Calculated properties

When near-interfacial V_O defect containing 2 added F atoms, a-La2O3 on a-SiO2 (at a depth of 1.8 Å in amorphous La2O3 from interface 1) is calculated with TASK (remark: one site in one model; includes a wider rearrangement of the stack; involves a charge at which the stack's own anions bond to each other; the same calculation in HSE06 missed its lab check), the thermodynamic charge-state transition energy (+2/0) measured from the valence band top of amorphous La2O3 is 0.73 eV.